Computed values

formula, case, functional, remark, result
unpassivated AlN(10-10) surface, "reaction Hf(NMe2)4 → Hf(NMe2)3* + NMe2* (dissociative adsorption), surface cell area 0.93 nm²", rev-vdW-DF2//r²SCAN+rVV10, r2SCAN+rVV10 missed its lab check on barriers; a barrierless path may exist; a higher saddle may lie on the way; a lower path may exist; crowded by its periodic images; the saddle covers only a later part of the step, forward barrier from the beginning of the reaction path 0.21 eV; energy of the transition state above the separated reactants -4.59 eV; activation energy of the reverse reaction 0.20 eV
Si(100)(2×1) with two F atoms per dimer (one on each Si), "etch step (*Si)2(*SiF)CF → the surface without it + CF2(g) (CF2 leaving, with its neighbour's F; C in place of the reacting Si atom), 1.18 nm² supercell", rev-vdW-DF2//r²SCAN+rVV10, r2SCAN+rVV10 missed its lab check on barriers; for the first to leave a perfect terrace; the products lie above the transition state; the saddle covers only part of the step, "E_act 4.19 eV; max(E_later − E_earlier) over all pairs of states on the reaction pathway, desorption included 5.97 eV"
α-cristobalite SiO2(101) with a surface F concentration of 4.9 × 10¹⁴ atoms/cm², "etch step (*O)2SiF2 + CHF3(g) → (*O)SiF3 + *OCHF2 (CHF3 breaking the Si-O back bond; once the site has reacted with 1 HF), 1.63 nm² supercell", RPBE//r²SCAN+rVV10, r2SCAN+rVV10 missed its lab check on barriers, E_act (adsorbed reactants → TS) 2.97 eV; ΔE_TS vs. isolated reactants 3.14 eV; reverse barrier height 2.26 eV; overall energy barrier (largest rise from any state to a later one) 3.14 eV
a-Si3N4 with an areal density of 4.3 per nm² for NH2 and 4.3 per nm² for NH, "reaction N-H* + Hf(OtBu)4 → N-Hf(OtBu)3* + tBuOH (Hf(OtBu)4 = tetrakis(tert-butoxo)hafnium) at a full inhibitor layer of acetic acid (bound by AcOH + NH2* → C2H3O2* + NH3; 4.3 per nm²), less one molecule per cell,, 1.16 nm² surface unit cell", r²SCAN+rVV10, not checked against measurements; crowded by its periodic images; its edge-sharing tetrahedra may be unusually reactive; one patch of a glass that a learned potential made; the slab has a lower form, surface reaction barrier starting from the adsorbed state 2.22 eV
amorphous Al2O3 with 7.2 × 10¹⁴ F atoms/cm², "reaction aniline → NHPh* + H* (by N-H scission), 1.11 nm² surface unit cell", rev-vdW-DF2//r²SCAN+rVV10, r2SCAN+rVV10 missed its lab check on barriers; includes a rearrangement of the surface; one patch of a glass that a learned potential made; the slab has a lower form, surface reaction barrier starting from the adsorbed state 1.79 eV
hydroxylated monoclinic HfO2(-111) with 2.3 terminal and 2.3 bridging OH/nm², "reaction O-H* + Si2Cl6 → O-Si(SiCl3)Cl2* + HCl (first ligand exchange; SiCl3 = trichlorosilyl), surface cell area 1.31 nm²", ωB97M-V//r²SCAN+rVV10, r2SCAN+rVV10 missed its lab check on barriers; a higher saddle may lie on the way; the saddle may be that of another motion, "ΔE‡ (from an intermediate) 0.85 eV; energy of the transition state above the separated reactants -1.38 eV; reverse barrier relative to an intermediate state 1.60 eV; max(E_j − E_i) over all states i and later states j of the reaction path, including the desorbed state 1.35 eV"
Si0.5Ge0.5(100)-(2×1) slab with one H adsorbed on each atom of the surface dimers, "reaction Ge-H* + Ge2H6 → Ge-GeH3* + GeH4, 1.22 nm² surface unit cell", optB88-vdW//r²SCAN+rVV10, r2SCAN+rVV10 missed its lab check on barriers; one random arrangement of the alloy, surface reaction barrier starting from the adsorbed state 2.04 eV; saddle-point energy relative to the isolated reactants 1.57 eV